DFT results

Formula  Space group  Case  Method  Remark  Result
zinc-blende SiGe  F-43m  Ag on Si's site, an ordered alloy, net spin 2 μB at charge -1 and 1 μB at charge -2  HISS  the spin is unsure; such values missed their lab check  Eem^vert (e⁻ capture, initial q = -1) 0.16 eV; vertical photoionization energy for electron emission from charge state -2 0.41 eV; classical (Franck-Condon) emission energy for radiative hole capture at charge -2 0.94 eV; vertical optical ionization energy, hole to the valence band, initial charge state -1 1.19 eV
amorphous In-Ga-Zn oxide (In:Ga:Zn = 5:1:3)  -  8 Ga atoms, defect-free, quenched sample 5  r²SCAN  not checked against measurements; a learned potential made the glass  mean Ga 1s core-level binding-energy shift in the initial-state approximation for the 7 sites bonded to 4 O, with respect to the mean of all Ga sites 0.06 eV
orthorhombic GeSe  -  Cu_{Ge}  DD-RSH-CAM  may be too deep; less sure for a partly filled d or f shell; this method missed its lab check  (0/−) charge transition level above the VBM 0.09 eV
the gas-phase ligand exchange Ti(CH3)2Cp2 + BH3 → TiH(CH3)Cp2 + BH2CH3  -  -  r2SCAN-D4//ωB97X-D3(BJ)  not checked against measurements  ΔHr(T = 298 K) -46.7 kJ/mol
reaction AlH3(N(CH3)3)* → AlH3* + N(CH3)3* on Ir(111) precovered with 2.5 Me-amd per nm²  -  1.61 nm² cell, Me-amd: N,N'-dimethylacetamidinate  RPBE//rev-vdW-DF2  it may split as it lands; the barrier may be too high, as the path starts above the reactants' lowest state  forward barrier Ea,fwd, referenced to the adsorbed reactant 2.07 eV
amorphous In-Ga-Zn oxide (In:Ga:Zn = 3:1:2)  -  O atom (bonded to 1 In and 3 Zn; 3.30 Å from the defect) at an O vacancy with one H 4.4 Å away (charge -1; as H on metal; the missing O was bonded to 3 In; the metals nearest to the vacant site are In at 1.5 Å, In at 2.2 Å, Ga at 2.5 Å, In at 2.7 Å and In at 3.5 Å)  r²SCAN  not checked against measurements; a learned potential made the glass; it may ionize in a larger cell; metals trap two of the electrons, and in HSE06 such forms are almost never as stable as charge +1; includes a lasting rearrangement of the glass; without the cell's charged background, about 0.2 eV higher per unit of positive charge; with the core hole its sign may differ  O 1s BE shift (initial state only) vs. mean O BE of the defect-free film 0.30 eV; initial-state oxygen 1s core-electron binding energy minus that of the same atom without the defect -0.06 eV
cation-codoped polar orthorhombic HfO₂ containing La (6.25% of cation sites) and Nb (6.25% of cation sites)  -  (001) epitaxial film, biaxial strain of +2%, alloy modelled by one Hf₂₈La₂Nb₂O₆₄ SQS, spatially uniform switching by oxygen transit through the metal planes, via Pbcm  r²SCAN  not checked against measurements  activation barrier for ferroelectric switching 184.6 meV per formula unit; energy of the switched state referenced to the as-built state, dopants staying on the same sites 1.9 meV per formula unit; spontaneous polarization Ps (half the switched charge along c) 76.0 μC cm⁻²
hydrogen-covered germanium (001) 2×1 surface  -  neutral S atom on Ge's site, in-plane supercell area 1.28 nm²  rev-vdW-DF2//r2SCAN+rVV10  r2SCAN+rVV10 missed its lab check; includes a rearrangement of the surface  E(top layer) − E(layer 9) -0.94 eV; third-layer segregation energy between the dimer rows, referenced to the ninth layer, negative if favourable -0.12 eV; energy change on moving the atom from the ninth to the third layer, beneath a dimer row -0.63 eV
a-InGaO (In:Ga = 2:1)  -  O atom (neighbours Ga at 1.91 Å (which has 4 O), In at 2.11 Å (5 O), In at 2.17 Å (6 O), Ga at 2.19 Å (5 O)), defect-free, melt-quenched sample 1, broadened by 1 eV, energy scale aligned to the experimental peak of ZnO  r2SCAN with half a core hole  such values missed their lab check; a learned potential made the glass  O K-edge onset energy (σ = 0.25 Mb) 532.01 eV; centroid energy of the O K-edge absorption spectrum between 528 and 548 eV 539.00 eV; energy of the 1st of 5 peaks in the oxygen K-edge X-ray absorption spectrum 533.6 eV; O K-edge XAS peak position (peak 2 of 5) 535.2 eV; oxygen K-edge NEXAFS peak position (3rd peak out of 5) 537.2 eV; O K-edge XANES peak energy (peak 4 of 5) 539.6 eV
bixbyite In2O3  Ia-3  N on O's site next to Sn on In's site, charge +1, spin 1/2, on the In site with 6 O at a mean 2.18 Å, about C1 symmetry, nucleus: In with 5 O at 2.09 to 2.24 Å and 1 N at 2.51 Å, 2.51 Å from the atom with the most spin  PBEsol on HSE06 geometries  -  NQCC of ¹¹⁵In -143 MHz; Voronoi spin population of the atom 0.014 electrons
CH₃ on the Si-terminated IrSi(011) surface (axes b < a < c) with a precoverage of 12.7 Si per nm²  -  slab cell with a surface area of 1.57 nm²  rev-vdW-DF2  -  adsorbate net charge from Bader charge analysis -0.61 e; change in work function due to adsorption -0.14 eV; highest harmonic wavenumber of the adsorbate 3022 1/cm
wurtzite InN  -  Nb_{In}  DD-RSH-CAM  a further charge may be stable; this method missed its lab check  upper limit of the stable charge-state range 2 e; lower end of the stable charge-state range 0.00 e